DFT results

formula, space group, system, method, γ_surf [J m-2]
Li3Mg2(110) surface, "C2/m, no. 12", 9.1 Å thick layer, PET-OMat-S (machine-learned potential), 0.59